- lone Zn adatom on pristine Si(100) (asymmetric dimers, p(2×2) periodicity), unreacted with the surface: rev-vdW-DF2 (remark: the same calculation in r2SCAN+rVV10 missed its lab check) E_bind vs. free atom (> 0 if bound) 1.07 eV
- BH₃ on acac-precovered Ir(111) (1.9 acac/nm²), 1.61 nm² cell, acac: acetylacetonate: rev-vdW-DF2 net Bader charge of the adsorbate -0.03 e, work function change upon adsorption, ΔΦ -0.07 eV, largest harmonic frequency of the adsorbed species 1836 1/cm
- 5-fold site on the GaF₃(011̄2) surface, ligand transfer F* + SOCl2 → Cl* + SOFCl, which hands Cl to a top Ga atom (originally bonded to 5 F), 2.01 nm² slab cell: HSE06-D3(BJ)//r2SCAN+rVV10 (remark: r2SCAN+rVV10 missed its lab check on barriers; a more strongly bound state lies off this path; the barrier may be largely the molecule's release from another site; the ligand ends on another atom) overall activation barrier including product desorption (maximum energy increase from any state to a subsequent one) 1.08 eV
- Rh interstitial in a-SrTiO₃, q = 0, ensemble mean over amorphous models, lowest-energy site in each: r2SCAN+rVV10 on r2SCAN geometries (remark: not checked against measurements; a learned potential made the glass) solution energy with respect to elemental bulk Rh 2.45 eV, solution energy (atomic Rh reference) -3.34 eV
- AlH2(EtCp) adsorbed on Al-terminated Ni2Al3(10-11): detailed balance with unit sticking on rev-vdW-DF2 (remark: this method missed its lab check on binding energies; an adsorbate's ring lies on the surface, and has nearly left its metal) log₁₀ of the desorption rate coefficient in s⁻¹ at 200 °C -5.6, log₁₀ of the desorption rate coefficient in s⁻¹ at 300 °C -1.0, log₁₀ of the desorption rate coefficient in s⁻¹ at 400 °C 2.2
- gas-phase dissociative ionization e⁻ + Zr(SiMe3)(OMe)3 → Zr(OMe)3⁺ + SiMe3 + 2 e⁻: PBE0-D3(BJ)//ωB97X-D3(BJ) (remark: not checked against measurements) thermochemical reaction threshold ΔE(0 K) 8.33 eV
- amorphous mixed oxide of indium, gallium and zinc in the atomic proportions 2:1:1, In atom (bonded to 5 O; 3.52 Å from the defect) at an O vacancy holding one H (charge -1; as H on metal; the missing O was bonded to 3 In and 1 Zn; nearest metals Zn at 1.7 Å, In at 1.9 Å, In at 2.0 Å, In at 2.4 Å and Ga at 3.7 Å): HSE06 on r2SCAN geometries (remark: such values missed their lab check, which had only other elements; a learned potential made the glass; it may ionize in a larger cell; metals trap two of the electrons, and in HSE06 such forms are almost never as stable as charge +1; the sign means little, as η is near 1) nuclear quadrupole interaction constant C_Q(¹¹⁵In) -143 MHz
- Ga1 N1, nearest-neighbor Li_{Ga}–Mn_{Ga} pair, charge 0, spin 1, about Cs symmetry, nucleus: Ga with 4 N at 1.92 to 2.03 Å, 3.19 Å from the atom with the most spin, mean of 2 alike: HSE (remark: the isotropic part lacks core polarization) ⁶⁹Ga A-tensor eigenvalue of least magnitude 24.3 MHz, intermediate-magnitude principal value of the ⁶⁹Ga hyperfine tensor 24.6 MHz, ⁶⁹Ga principal hyperfine coupling constant (largest in magnitude) 30.1 MHz